Computed values

optB88-vdW run on La2AsSe(110) (space group P4/mmm, no. 123), 12.1 Å thick film (remark: doubtful: it includes the strain energy of another functional's geometry) finished: surface energy = 0.7 J/m2
r²SCAN run on Pt(311), 9.5 Å thick film finished: surface energy = 2.0 J/m2; vs experiment: Pt (Fm-3m): mean surface energy = 2.28 J/m² (polycrystal)
rev-vdW-DF2 run on BaPtGa (space group P4/nmm), (100) surface, 11.6 Å film (remark: doubtful: it includes the strain energy of another functional's geometry) finished: surface energy = 0.7 J/m2
r²SCAN+D3(BJ) run on YScO3(001) (space group Pnma, no. 62), 5.4 Å thick film finished: surface energy = 1.8 J/m2
BLYP run on CaMgAu2(11-20) (space group R-3m, no. 166), 9.3 Å thick film (remark: doubtful: it includes the strain energy of another functional's geometry) finished: surface energy = 0.7 J/m2
r²SCAN+rVV10 run on Ta2CN(11-20) (space group P-6m2, no. 187), 8.9 Å thick film (remark: doubtful: it includes the strain energy of another functional's geometry) finished: surface energy = 3.2 J/m2
GGA-PBEsol run on Lu2Te3 (space group Fddd), (001) surface, 12.6 Å film finished: surface energy = 0.4 J/m2
OFR2 run on fcc RuH(110), 7.0 Å thick film (remark: doubtful: it includes the strain energy of another functional's geometry) finished: surface energy = 2.5 J/m2